| crystal | space group | theory | result |
|---|---|---|---|
| Hf6GaAs2 | P-62m | r2SCAN | unscreened Drude plasma energy 2.40 eV; lowest unscreened intraband plasma energy over electric-field directions 1.57 eV; first (lowest) plasmon energy 18.38 eV; total solar absorptance of an opaque surface 45 %; T_vis of a 10 nm film 19 %; hyperbolic bandwidth 0.00 eV |
| hexagonal SrAuAl | P-6m2, #187 | r2SCAN | Au 5d orbital occupancy per atom 9.7; DOS-weighted average of E − E_F over occupied Au 5d states -4.99 eV; Al 3p orbital occupancy per atom 2.7; DOS-weighted average of E − E_F over occupied Al 3p states -2.03 eV |